Calculated properties

wurtzite AlN (space group P63mc), Mg on Al's site next to a vacancy of N, charge -1, spin 1/2, about Cs symmetry, nucleus: N with 4 Al at 1.87 to 1.91 Å, 4.87 Å from the atom with the most spin, mean of 2 alike; r²SCAN on HSE06 geometries (remark: in a test radical the isotropic part was over 25% off the all-electron value); a_iso(¹⁴N): 23.4 MHz; nitrogen-14 anisotropic hyperfine parameter (A∥ − a)/2: 1.99 MHz
monoclinic Ga2O3, rhenium-on-gallium substitution (ReGa), on the Ga site with 6 O neighbours at a mean 2.00 Å, net spin 1 μB at charge +3 and 2 μB at charge +2; r2SCAN meta-GGA (remark: such values missed their lab check); full width at half maximum of the emission band at 0 K for electron capture at charge +3: 0.49 eV
H loss from Nb(CH3)3Cl2* to give Nb(CH2)(CH3)2Cl2* and H* on the Si-terminated (10-12) facet of NbSi2 already carrying 7.8 Cl adatoms per nm², 1.53 nm² cell; optB88-vdW//rev-vdW-DF2 (remark: the same calculation in rev-vdW-DF2 missed its lab check on clean surfaces' barriers; the surface itself rearranges; an adsorbed state may be short-lived; the layer has a lower arrangement that the search missed; the layer rearranges into a higher form than its reference, and a lower one may exist); forward activation barrier from the adsorbed reactant: 2.02 eV
bare MgO(100), band of the symmetric Si-C stretch of CH3 bonded to Si (mixed with the Si-C stretch of CH3 bonded to Mg and Si; one mode per cell) at the reacting site after the step SiMe3(NMe2) → SiMe3* + NMe2*, 1.4 nm² cell; r²SCAN+rVV10 (remark: the product may have lower forms); mean internuclear distance r of the bonds taking part in the stretch: 1.868 angstrom; bond-parallel Cartesian force constant k_∥ between the two bonded atoms: 14.7 eV/Å²; assigned motion's contribution to the vibrational band: 49 %
reaction of RhCl3F3 with HCl to form RhCl4F2 and HF in the gas phase; transition-state theory with Eckart tunneling on ωB97M-V//ωB97X-D3(BJ) (remark: this method missed its lab check on rates; a ground state's spin is unsure; a species has a lower, rearranged form; overstated, as the saddle lies below the reactants); log10 P_rxn (per collision, T = 100 °C, high-pressure limit): -0.1; log10 P_rxn (per collision, T = 200 °C, high-pressure limit): -0.5; log10 P_rxn (per collision, T = 300 °C, high-pressure limit): -0.9; log10 P_rxn (per collision, T = 400 °C, high-pressure limit): -1.3
hexagonal La2O3 (space group #164), bismuth-on-lanthanum substitution (BiLa), charge +1, spin 1/2, about C3v symmetry, nucleus: Bi with 4 O at 2.13 to 2.14 Å, part of the defect, 2.13 Å from the atom with the most spin; HSE06 hybrid DFT (remark: this charge is never the stable one; the isotropic part lacks core polarization); isotropic ²⁰⁹Bi hyperfine coupling a: 16694 MHz; anisotropic ²⁰⁹Bi hyperfine constant b (A∥ = a + 2b): 161 MHz
amorphous In-Ga-Zn-O (In:Ga:Zn = 1:1:2), O atom (neighbours Ga at 1.90 Å (which has 4 O), Ga at 1.90 Å (4 O), Ga at 2.04 Å (4 O); 2.67 Å from the defect) at an O vacancy with one H 3.1 Å away (charge -1; as H on metal; the missing O was bonded to 2 Ga and 1 Zn; the metals nearest to the vacant site are In at 1.8 Å, Zn at 2.1 Å, Ga at 2.7 Å, In at 3.0 Å and Ga at 3.1 Å); r²SCAN ΔSCF (remark: not checked against measurements; a learned potential made the glass; it may ionize in a larger cell; metals trap two of the electrons, and in HSE06 such forms are almost never as stable as charge +1; without the cell's charged background, about 0.2 eV higher per unit of positive charge); O 1s binding energy relative to the average for oxygen in the defect-free film: 0.40 eV
reaction of Sn(CH3O)(CH3)3 with CH3OH to form Sn(CH3O)2(CH3)2 and CH4 in the gas phase; ωB97M-V//ωB97X-D3(BJ) (remark: this method missed its lab check on activation energies); enthalpic barrier at 298 K from infinitely separated reactants along the singlet reaction path: 108.2 kJ mol⁻¹
amorphous SiO2 with 1.4 free OH per nm², etch step (*O)3SiF + HF(g) + NH3(g) → (*O)2SiF2 + *OH + NH3(g) (HF breaking the Si-O back bond, with NH3 as the proton's relay), at the Si that starts bonded to F at 1.58, O at 1.62, O at 1.64 and O at 1.66 Å, whose 1.66 Å bond breaks, 1.45 nm² cell; HSE06-D3(BJ)//r²SCAN+rVV10 (remark: r2SCAN+rVV10 missed its lab check on barriers; a barrierless path may exist; a higher saddle may lie on the way; one patch of a glass that a learned potential made; one site of one small amorphous model; the saddle covers only a later part of the step; the surface is metastable, as it has a lower form); energy barrier measured from the path's initial state: -0.01 eV; transition-state energy relative to the separated reactants: -1.48 eV
wurtzite ZnO (space group P63mc), Al on Zn's site next to Sn on Zn's site, charge +1, Cs symmetry, local vibrational mode: the 6th highest of 7, in a phonon gap; r2SCAN meta-GGA (remark: the structure may be metastable in r2SCAN); fractional contribution to the kinetic energy of the mode from one oxygen atom located 1.76 Å from the defect aluminum: 0.04; normalised kinetic energy distribution (KED) weight of the Zn atom contributing 3rd most to the mode out of 3 nearby: 0.02; angle between the c axis and the displacement of the defect Al atom: 87 degrees
Sn on Zn's site with added H near the interface of amorphous Al2O3 on ZnO(11-20), 2.3 Å into the ZnO from interface 1; r2SCAN meta-GGA (remark: one site in one model; not checked against measurements); binding energy of H relative to an interstitial H 5.5 Å into the ZnO, E_F at the VBM of ZnO (positive = bound): 0.17 eV; H trapping energy relative to the H interstitial 5.5 Å into ZnO (positive = bound), E_F at the gap center of ZnO: 0.17 eV; energy to release H into an interstitial site 5.5 Å into ZnO, Fermi level at the ZnO conduction-band minimum: 0.17 eV
substitutional Mn on the Pt site in freestanding 1T-PtSe2 monolayer; HSE06 hybrid DFT (remark: such values missed their lab check); transition level ε(0/−) measured from the VBM: 1.38 eV; transition level ε(0/−) measured down from the CBM: 0.60 eV; defect level ε(0/-1) with respect to the vacuum level: -4.76 eV; transition level ε(−/2−) measured from the VBM: 2.31 eV; transition level ε(−/2−) measured down from the CBM: -0.33 eV; defect level ε(-1/-2) with respect to the vacuum level: -3.82 eV
splitting of surface-bound N2H4 into 2 surface-bound NH2 fragments on molybdenum(110) with a pre-existing chlorine coverage of 5.3 atoms per nm², 1.12 nm² cell; harmonic transition-state theory on RPBE//rev-vdW-DF2 (remark: the layer rearranges into a higher form than its reference, and a lower one may exist); base-10 logarithm of the forward reaction rate constant in s⁻¹ at 200 °C: 10.9; base-10 logarithm of the forward reaction rate constant in s⁻¹ at 300 °C: 11.3; base-10 logarithm of the forward reaction rate constant in s⁻¹ at 400 °C: 11.6; log₁₀(k_−1/s⁻¹), reverse step, per site with θ = 1 for each reacting adsorbate, T = 300 °C: -7.9
Si–C bond cleavage by HF in the low-k organosilicate cluster model Si(OH)3-CH3 in aqueous solution, 4 further explicit waters, etchant at 1 mol/L, associative path; LC-ωPBE-D3(BJ)/SMD//B3LYP-D4 (remark: this method missed its lab check); Gibbs energy change ΔG for forming the prereaction complex from the separated reactants at 25 °C: 25.1 kJ mol⁻¹; ΔG‡(TS1) relative to separated reactants (Si–F formation + 2 H transfers, 25 °C): 71.8 kJ mol⁻¹; ΔG(INT) vs. separated reactants (adduct, 25 °C): 35.2 kJ mol⁻¹; Gibbs free energy of TS2 (Si–C bond cleavage with 4 H transfers) relative to the separated reactants at 25 °C: 171.8 kJ mol⁻¹; relative free energy of the product complex (PC) at 25 °C, with the sum of the isolated reactants set to zero: -81.4 kJ mol⁻¹
clean (2×2)-reconstructed InN(0001) with indium adatoms, reaction GeH4(g) → GeH3* + H* (dissociative adsorption; GeH3 goes to the In rest atom and H to the In adatom) at an adatom and the nearest rest atom (bare In and bare In), 1.30 nm² cell; r²SCAN+rVV10 (remark: its electronic state is in doubt; the path was followed in a higher electronic state); ZPE correction to the reaction energy, separated reactants → product: -0.02 eV
MoSi2 (space group #139), rhodium-on-molybdenum substitution (RhMo); optB86b-vdW on r²SCAN geometries (remark: not checked against measurements; may not be converged with the cell's size); solution energy of Rh relative to bulk Rh and bulk Mo: 1.04 eV